DFT results

Compound  Space group  Method  Volume [Å³ per atom]
monoclinic PbZn2Pt6Sb3  Pm, no. 6  HSE06  19